Simulation summary

Within DFT-r2SCAN, CaCd4Sb4Sr (C2/m) is found to have a mean distance from Ca to its 6 nearest neighbours of 3.303 Å and a mean distance from Sr to its 6 nearest neighbours of 3.342 Å.
Within DFT-PBEsol, C3Ca2CdN6 (C2/m) is found to have a mean distance from Ca to its 6 nearest neighbours of 2.433 Å and a mean distance from Cd to its 6 nearest neighbours of 2.385 Å.